First-principles data

amorphous InZnO_x (In/Zn = 2/1), In atom (bonded to 5 O; to 6 O without the defect; 2.77 Å from the defect) at an O vacancy (charge +2; the missing O was bonded to 4 In and 1 Zn; nearest metals Zn at 2.3 Å, In at 2.4 Å, In at 2.4 Å, In at 2.5 Å and In at 2.8 Å)
functional: HSE06 on r2SCAN geometries
remark: such values missed their lab check, which had only other elements; a learned potential made the glass; includes a lasting rearrangement of the glass
quadrupole coupling C_Q of ¹¹⁵In: 275 MHz

amorphous In-Ga oxide (In:Ga = 2:1), In atom (bonded to 6 O; 3.59 Å from the defect) at an O vacancy (charge 0; the missing O was bonded to 2 In and 1 Ga; nearest metals Ga at 1.6 Å, In at 1.9 Å, In at 2.6 Å, Ga at 3.1 Å and In at 3.6 Å)
functional: DFT (r2SCAN)
remark: such values missed their lab check, which had only other elements; a learned potential made the glass
quadrupole coupling C_Q of ¹¹⁵In: 280 MHz
field-gradient asymmetry η: 0.30

amorphous InZnO_x (In/Zn = 5/1), In atom (bonded to 5 O at 2.08 to 2.42 Å), pristine structure from quench run 3
functional: LAK on r2SCAN geometries
remark: such values missed their lab check, which had only other elements; a learned potential made the glass
quadrupole coupling C_Q of ¹¹⁵In: -131 MHz

a-In–Ga–Zn–O with cation ratio In:Ga:Zn = 3:2:1, In atom (bonded to 6 O; 2.50 Å from the defect) at interstitial H (charge +1; as a hydroxyl; nearest metals Zn at 2.4 Å, In at 2.5 Å, Zn at 2.5 Å, Ga at 2.6 Å and Zn at 2.7 Å)
functional: HSE06 on r2SCAN geometries
remark: such values missed their lab check, which had only other elements; a learned potential made the glass
quadrupole coupling C_Q of ¹¹⁵In: -81 MHz

a-In–Ga–Zn–O with cation ratio In:Ga:Zn = 10:1:1, In atom (bonded to 6 O; 3.72 Å from the defect) at an O vacancy with one H 2.6 Å away (charge -1; as H on metal; the missing O was bonded to 3 In; the metals nearest to the vacant site are In at 1.9 Å, In at 2.2 Å, In at 2.3 Å, In at 2.9 Å and Zn at 3.2 Å)
functional: HSE06 on r2SCAN geometries
remark: such values missed their lab check, which had only other elements; a learned potential made the glass; it may ionize in a larger cell; metals trap two of the electrons, and in HSE06 such forms are almost never as stable as charge +1
quadrupole coupling C_Q of ¹¹⁵In: 255 MHz

a-In–Ga–Zn–O with cation ratio In:Ga:Zn = 3:1:1, In atom (bonded to 5 O; to 6 O without the defect; 2.37 Å from the defect) at an O vacancy (charge +2; the missing O was bonded to 3 In and 1 Zn; nearest metals In at 2.2 Å, In at 2.4 Å, Zn at 2.7 Å, In at 2.7 Å and Zn at 2.9 Å)
functional: LAK on r2SCAN geometries
remark: such values missed their lab check, which had only other elements; a learned potential made the glass
quadrupole coupling C_Q of ¹¹⁵In: -120 MHz